| Compound | Case | Method | Remark | O 1s binding energy shift in the initial-state approximation, relative to the O mean in the pristine film [eV] | Initial-state chemical shift of the O 1s XPS binding energy from the same atom's defect-free value [eV] |
|---|---|---|---|---|---|
| amorphous indium gallium zinc oxide with an atomic ratio of In:Ga:Zn = 10:1:1 | O atom (bonded to 3 In; 3.32 Å from the defect) at an O vacancy with one H 3.1 Å away (charge -1; as H on metal; the missing O was bonded to 4 In; the metals nearest to the vacant site are In at 1.7 Å, In at 1.9 Å, In at 2.2 Å, In at 3.1 Å and In at 3.7 Å) | DFT (r2SCAN) | not checked against measurements; a learned potential made the glass; it may ionize in a larger cell; metals trap two of the electrons, and in HSE06 such forms are almost never as stable as charge +1; without the cell's charged background, about 0.2 eV higher per unit of positive charge; with the core hole its sign may differ | -0.14 | -0.14 |
| amorphous Ga-Zn oxide (Ga:Zn = 1:5) | O atom (bonded to 4 Zn; 3.11 Å from the defect) at an O vacancy holding one H (charge +1; as H on metal; the missing O was bonded to 1 Ga and 2 Zn; nearest metals Zn at 1.7 Å, Zn at 1.9 Å, Ga at 2.4 Å, Zn at 2.8 Å and Zn at 2.8 Å) | DFT (r2SCAN) | not checked against measurements; a learned potential made the glass; without the cell's charged background, about 0.2 eV higher per unit of positive charge; with the core hole its sign may differ | 0.08 | 0.15 |
| amorphous indium gallium zinc oxide with an atomic ratio of In:Ga:Zn = 3:1:1 | O atom (bonded to 2 In and 1 Ga; 3.90 Å from the defect) at an O vacancy (charge +2; the missing O was bonded to 2 In and 2 Zn; nearest metals Zn at 2.2 Å, In at 2.5 Å, Zn at 2.6 Å, In at 2.7 Å and Zn at 3.6 Å) | DFT (r2SCAN) | not checked against measurements; a learned potential made the glass; without the cell's charged background, about 0.2 eV higher per unit of positive charge; with the core hole its sign may differ | 0.39 | 0.01 |
| amorphous In-Zn-O with In:Zn = 1:5 | O atom (bonded to 1 In and 3 Zn; 2.93 Å from the defect) at an O vacancy holding one H (charge +1; as H on metal; the missing O was bonded to 2 In and 2 Zn; nearest metals Zn at 2.0 Å, In at 2.2 Å, Zn at 2.3 Å, In at 2.4 Å and In at 2.8 Å) | DFT (r2SCAN) | not checked against measurements; a learned potential made the glass; without the cell's charged background, about 0.2 eV higher per unit of positive charge; with the core hole its sign may differ | 0.14 | 0.24 |
| amorphous InGaZnO4 of low density (4.75 g/cm³) | O atom (bonded to 1 Ga and 2 Zn; 3.78 Å from the defect) at interstitial H (charge -1; as a hydroxyl; nearest metals Zn at 2.6 Å, Zn at 2.7 Å, In at 3.0 Å, Ga at 3.5 Å and In at 3.8 Å) | DFT (r2SCAN) | not checked against measurements; a learned potential made the glass; the structure isn't a minimum in HSE06; metals trap two of the electrons, and in HSE06 such forms are almost never as stable as charge +1; includes a lasting rearrangement of the glass; without the cell's charged background, about 0.2 eV higher per unit of positive charge; with the core hole its sign may differ | -0.12 | 0.02 |
| amorphous indium gallium zinc oxide with an atomic ratio of In:Ga:Zn = 2:1:2 | O atom (bonded to 1 Ga and 3 Zn; 3.01 Å from the defect) at interstitial H (charge +1; as a hydroxyl; nearest metals Zn at 2.3 Å, Ga at 2.5 Å, Zn at 2.5 Å, In at 2.7 Å and Ga at 2.9 Å) | DFT (r2SCAN) | not checked against measurements; a learned potential made the glass; without the cell's charged background, about 0.2 eV higher per unit of positive charge; with the core hole its sign may differ | 0.16 | 0.11 |
| amorphous Ga-Zn oxide (Ga:Zn = 5:1) | O atom (bonded to 3 Ga; 3.38 Å from the defect) at interstitial H (charge -1; as a hydroxyl; nearest metals Ga at 2.5 Å, Zn at 2.5 Å, Ga at 2.6 Å, Ga at 2.7 Å and Ga at 2.9 Å) | DFT (r2SCAN) | not checked against measurements; a learned potential made the glass; metals trap two of the electrons; without the cell's charged background, about 0.2 eV higher per unit of positive charge; with the core hole its sign may differ | -0.46 | -0.55 |
| Ga₂O₃ with an amorphous structure | O atom (bonded to 3 Ga; 3.99 Å from the defect) at an O vacancy holding two H (charge +2; as one H on metal and a hydroxyl; the missing O was bonded to 3 Ga; nearest metals Ga at 1.8 Å, Ga at 1.9 Å, Ga at 2.3 Å, Ga at 3.0 Å and Ga at 3.7 Å) | DFT (r2SCAN) | not checked against measurements; a learned potential made the glass; without the cell's charged background, about 0.2 eV higher per unit of positive charge; with the core hole its sign may differ | -0.07 | 0.09 |